Computed values

BEEF-vdW run on TaTiAlO6 [No. 7] finished: calculated minimum direct band gap = 2.21 eV, calculated E_g^SOC = 2.21 eV
hybrid DFT (HSE06) run on SnTiSi2Se6 [No. 163] finished: calculated minimum direct band gap = 1.15 eV
hybrid DFT (HSE06) run on GaInSe2 [No. 187] finished: calculated minimum direct band gap = 1.39 eV
hybrid DFT (HSE06) run on Zr2CeGeO8 [No. 121] finished: calculated minimum direct band gap = 3.51 eV